Computed values

compound & space group & theory & result \\
\hline
C$_{16}$H$_{15}$AgClN$_{3}$ & P$\bar{1}$ & r2SCAN+rVV10 & hole effective mass m$_{h}$* at 6° from [100] 15 m₀; hole effective mass m$_{h}$* at 7° from the (001) normal 33 m₀ \\
C14H8CuF4O5 & P-1 & r2SCAN+rVV10 & effective mass of holes at 11° to the bc-plane normal 21 m₀ \\
ordered K$_{0.5}$Na$_{0.5}$Br & R$\bar{3}$m & r2SCAN+rVV10 & basal-plane hole effective mass 3.2 m₀; c-axis hole effective mass 3.1 m₀ \\
Mn2Nb3VO12 & Pc & r2SCAN+U & hole mass 3° off [10$\bar{1}$] 6.8 m₀; hole effective mass along [010] 7.2 m₀; effective mass of holes at 20° to the bc-plane normal 16 m₀ \\
Cs3Bi(AsO4)2 & P-3m1 & r2SCAN & basal-plane hole effective mass 1.6 m₀; c-axis hole effective mass 2.4 m₀ \\
Ga$_{2}$Se$_{4}$Sn & Cccm & r2SCAN+rVV10 & c-axis hole effective mass 0.27 m₀; hole effective mass along [010] 0.40 m₀; a-axis hole effective mass 2.7 m₀ \\
BrH$_{2}$IO$_{2}$Sr$_{2}$ & Cm & r2SCAN & hole effective mass along [010] 0.52 m₀; hole effective mass m$_{h}$* at 4° from [100] 15 m₀ \\
Lu3Y13O24 & C2 & r2SCAN & valence-band hole effective mass at an angle of 3° to c 2.6 m₀; hole effective mass along [010] 6.8 m₀; effective mass of holes at 3° to the bc-plane normal 11 m₀ \\
C$_{21}$H$_{14}$N$_{2}$OS & P$\bar{1}$ & r2SCAN+rVV10 & hole effective mass m$_{h}$* at 14° from [100] 4.9 m₀; hole mass 8° off [1$\bar{1}$1] 6.6 m₀; hole mass 26° off [011] 38 m₀ \\
MnSe$_{3}$TlY & Cmcm & r2SCAN+rVV10 & hole effective mass along [010] 0.77 m₀; a-axis hole effective mass 0.83 m₀; c-axis hole effective mass 1.9 m₀ \\
C$_{9}$H$_{9}$N$_{3}$O$_{4}$ & P$\bar{1}$ & r2SCAN+rVV10 & hole mass 6° off [1$\bar{1}$0] 47 m₀ \\
Mg2Pd3O8 & C2/m & r2SCAN & valence-band hole effective mass at an angle of 5° to c 1.9 m₀; effective mass of holes at 5° to the bc-plane normal 3.9 m₀; hole effective mass along [010] 4.3 m₀ \\
Ta2W2O11 & C2 & r2SCAN & a-axis hole effective mass 1.5 m₀; hole effective mass along [010] 5.5 m₀ \\
LiTaO3 & R-3c & r2SCAN & basal-plane hole effective mass 2.9 m₀; c-axis hole effective mass 2.1 m₀ \\
Co$_{5}$CuLi$_{4}$O$_{12}$ & C2/m & r2SCAN+U & hole effective mass along [010] 7.5 m₀; hole effective mass m$_{h}$* at 11° from [100] 33 m₀ \\
Cu$_{2}$O$_{7}$S$_{2}$ & C2/c & r2SCAN & valence-band hole effective mass at an angle of 9° to c 4.2 m₀; effective mass of holes at 9° to the bc-plane normal 9.0 m₀; hole effective mass along [010] 12 m₀ \\
C12H12Br6N6Re & P-1 & r2SCAN+rVV10 & hole mass 2° off [011] 27 m₀ \\
CaCl$_{4}$InK & I4mm & r2SCAN+rVV10 & basal-plane hole effective mass 1.4 m₀; c-axis hole effective mass 15 m₀ \\
C$_{8}$H$_{12}$CuN$_{6}$O$_{6}$ & P$\bar{1}$ & r2SCAN+rVV10 & hole effective mass m$_{h}$* at 3° from [100] 16 m₀ \\
BrInO$_{3}$Ra$_{2}$ & P4/nmm & r2SCAN & basal-plane hole effective mass 0.75 m₀ \\
Na$_{2}$O$_{3}$Sn & C2/c & r2SCAN & hole effective mass m$_{h}$* at 19° from [100] 13 m₀; hole effective mass along [010] 13 m₀; hole effective mass m$_{h}$* at 19° from the (001) normal 17 m₀ \\
C16H40Br6Mg4O5 & I-4 & r2SCAN+rVV10 & basal-plane hole effective mass 1.4 m₀ \\
C24H24BN & I-42m & r2SCAN+rVV10 & basal-plane hole effective mass 17 m₀; c-axis hole effective mass 11 m₀ \\
PtS$_{8}$Ti$_{3}$ & R$\bar{3}$m & r2SCAN+rVV10 & basal-plane hole effective mass 0.23 m₀; c-axis hole effective mass 5.6 m₀ \\
In$_{2}$Rb$_{4}$S$_{5}$ & P$\bar{1}$ & r2SCAN+rVV10 & effective mass of holes at 8° to the bc-plane normal 3.0 m₀; valence-band hole effective mass at an angle of 8° to c 12 m₀ \\
C$_{2}$O$_{6}$PbRb$_{2}$ & R$\bar{3}$m & r2SCAN & basal-plane hole effective mass 1.9 m₀; c-axis hole effective mass 24 m₀ \\
Ag$_{2}$MgSe$_{4}$Sn & I$\bar{4}$ & r2SCAN+rVV10 & basal-plane hole effective mass 1.0 m₀; c-axis hole effective mass 0.48 m₀ \\
CsCo2PaO6 & Cmcm & r2SCAN+U & c-axis hole effective mass 0.81 m₀; hole effective mass along [010] 16 m₀; a-axis hole effective mass 20 m₀ \\
Ru2Ge3 & Pbcn & r2SCAN & hole effective mass along [010] 0.15 m₀; a-axis hole effective mass 0.35 m₀; c-axis hole effective mass 0.52 m₀ \\
K$_{2}$MgP$_{2}$S$_{6}$ & P2$_{1}$/c & r2SCAN+rVV10 & effective mass of holes at 5° to the bc-plane normal 1.2 m₀; hole effective mass along [010] 1.4 m₀; valence-band hole effective mass at an angle of 5° to c 17 m₀ \\
AsCrO$_{4}$ & Cmmm & r2SCAN+U & hole effective mass along [010] 2.0 m₀; a-axis hole effective mass 2.6 m₀; c-axis hole effective mass 3.2 m₀ \\
RbGd(SO$_{4}$)$_{2}$·H$_{2}$O & P2$_{1}$/c & r2SCAN & hole effective mass along [010] 25 m₀; hole mass 7° off [101] 27 m₀; hole mass 8° off [10$\bar{1}$] 49 m₀ \\